Fe5CoNi2B8 (Pm) was studied in PBEsol, where its density of states within about 0.4 eV of the Fermi energy equals 0.626 states/eV per atom, its spin polarization near E_F equals -48.61 % and its maximum site-projected spin moment equals 0.995 Bohr magnetons.

Within WC, FeCl2 (C2/m) ([010] axis strained uniaxially by +0.5%) (remark: not the ground state; doubtful) is found to have a density of states within about 0.4 eV of the Fermi energy of 0.910 states/eV per atom.

BiO2 (P42/mnm) (starting from the Imma phase) was studied in r2SCAN+rVV10, where its density of states within about 0.4 eV of the Fermi energy equals 0.337 states/eV per atom and its ΔE vs. fluorite phase equals -57.59 meV atom⁻¹.

cubic PdSe2 was studied in LDA, where its density of states within about 0.4 eV of the Fermi energy equals 0.562 states/eV per atom.

W6C5 (C2/m) was studied in LAK, where its density of states within about 0.4 eV of the Fermi energy equals 0.308 states/eV per atom.

Within PBEsol, Ti2AlO4 (Fd-3m) (at a pressure of 6 GPa) is found to have a density of states within about 0.4 eV of the Fermi energy of 0.470 states/eV per atom.

W3MoGeSi7 (Pmm2) (+2.25% shear, axes [001] and [010]) was studied in PBEsol, where its density of states within about 0.4 eV of the Fermi energy equals 0.143 states/eV per atom, its strain-induced change in total energy equals 4.364 meV atom⁻¹ and its shear stress component equals 4.570 GPa.

Ag11CuSn4 (Amm2) (under biaxial strain of +2.4% in the (001) plane) was studied in PBE, where its density of states within about 0.4 eV of the Fermi energy equals 0.280 states/eV per atom, its strain-induced change in total energy equals 4.621 meV atom⁻¹ and its direction-averaged in-plane stress σ_ip (positive for tension) equals 1.705 GPa.

BaMn4O8 (R-3m) (with the lattice vectors of CaMn4O8) was studied in PBEsol, where its density of states within about 0.4 eV of the Fermi energy equals 0.399 states/eV per atom, its spin polarization near E_F equals -99.66 % and its maximum site-projected spin moment equals 2.414 Bohr magnetons.

Mn2PtGa (Pmmm) ([010] axis strained uniaxially by -1%) was studied in PBEsol, where its density of states within about 0.4 eV of the Fermi energy equals 0.773 states/eV per atom, its maximum site-projected spin moment equals 3.063 Bohr magnetons, its strain-induced change in total energy equals 0.598 meV atom⁻¹ and its uniaxial stress σ (positive in tension) equals -1.356 GPa.

Within PBEsol, TaTe2 (Pa-3) is found to have a density of states within about 0.4 eV of the Fermi energy of 1.189 states/eV per atom.

Chevrel-phase Mo6TlS8 was studied in PBE, where its density of states within about 0.4 eV of the Fermi energy equals 0.598 states/eV per atom.

GeMoS4 (Imma) (with the lattice vectors of SnMoS4) was studied in PBE, where its density of states within about 0.4 eV of the Fermi energy equals 0.451 states/eV per atom.

Within revPBE, TiZr2Ge (R-3m) (remark: not the ground state) is found to have a density of states within about 0.4 eV of the Fermi energy of 1.113 states/eV per atom and a maximum site-projected spin moment of 0.755 Bohr magnetons.

NbWMo2S8 (Imm2) (under biaxial strain of -0.5% in the (010) plane) was studied in vdW-DF, where its density of states within about 0.4 eV of the Fermi energy equals 0.243 states/eV per atom, its strain-induced change in total energy equals 0.734 meV atom⁻¹ and its direction-averaged in-plane stress σ_ip (positive for tension) equals -1.173 GPa.

Within PBEsol, Ag2Cu7Sn2Bi (P3m1) is found to have a density of states within about 0.4 eV of the Fermi energy of 0.248 states/eV per atom.

Within r2SCAN, Ti3P-type Ta3Si ([001] axis strained uniaxially by +1.6%) is found to have a density of states within about 0.4 eV of the Fermi energy of 0.527 states/eV per atom, a strain-induced change in total energy of 3.135 meV atom⁻¹ and a uniaxial stress σ (positive in tension) of 3.789 GPa.

Within r2SCAN, Ta3V3B8 (Cm) (-3.6% equibiaxial strain in (001), other strain components zero) is found to have a density of states within about 0.4 eV of the Fermi energy of 0.307 states/eV per atom, a strain-induced change in total energy of 63.37 meV atom⁻¹ and a direction-averaged in-plane stress σ_ip (positive for tension) of -32.12 GPa.

Sc3B5Sb8 (P3m1) was studied in PBE+D3(BJ), where its density of states within about 0.4 eV of the Fermi energy equals 0.559 states/eV per atom.

Ti5Sn3 (P63/mcm) was studied in MS2, where its density of states within about 0.4 eV of the Fermi energy equals 0.802 states/eV per atom.

Within r2SCAN+D3(BJ), TaW2ReS8 (P2/m) is found to have a density of states within about 0.4 eV of the Fermi energy of 0.487 states/eV per atom.

Cr4AlS8 (F-43m) was studied in PBEsol, where its density of states within about 0.4 eV of the Fermi energy equals 0.485 states/eV per atom, its spin polarization near E_F equals -24.90 % and its maximum site-projected spin moment equals 0.262 Bohr magnetons.

Mn2Al2PbSi (P4mm) (spins alternating (001) planes) was studied in LDA, where its density of states within about 0.4 eV of the Fermi energy equals 0.753 states/eV per atom, its maximum site-projected spin moment equals 1.415 Bohr magnetons and its energy difference ΔE with respect to the ferromagnetically initialised state equals 5.75 meV per Mn atom.

Ta2W2SSe7 (P3m1) was studied in PBE, where its density of states within about 0.4 eV of the Fermi energy equals 0.350 states/eV per atom.

Within LAK, ZrTiTa4Si12 (P2) (with the lattice vectors of ZrTiV4Si12) is found to have a density of states within about 0.4 eV of the Fermi energy of 0.212 states/eV per atom.

Within revPBE, Nb7Pt6 (R-3m) is found to have a density of states within about 0.4 eV of the Fermi energy of 0.830 states/eV per atom.

Within PBE, In3Cu5O4 (C2/m) (at 15 GPa) is found to have a density of states within about 0.4 eV of the Fermi energy of 0.272 states/eV per atom.

Sn6SiC5 (Cm) (at 4 GPa) was studied in r2SCAN+D3(BJ), where its density of states within about 0.4 eV of the Fermi energy equals 0.248 states/eV per atom.

Si8CGe7 (Amm2) (uniaxial ε_[100] = +2%, ε_⊥ = 0) was studied in PBEsol, where its density of states within about 0.4 eV of the Fermi energy equals 0.086 states/eV per atom, its strain-induced change in total energy equals 3.713 meV atom⁻¹ and its uniaxial stress σ (positive in tension) equals 3.093 GPa.

Co3NiSi8 (R-3m) (under biaxial strain of +1% in the (0001) plane) was studied in PW91, where its density of states within about 0.4 eV of the Fermi energy equals 0.287 states/eV per atom.

Within PBEsol, ReTiMo2Te8 (Pmm2) is found to have a density of states within about 0.4 eV of the Fermi energy of 0.584 states/eV per atom and a maximum site-projected spin moment of 0.000 Bohr magnetons.

Within r2SCAN+rVV10, TiMo3S4Se4 (Pmm2) (remark: doubtful: the average over energy may be far from the value at the Fermi level itself, and can even change the other way) is found to have a density of states within about 0.4 eV of the Fermi energy of 0.293 states/eV per atom.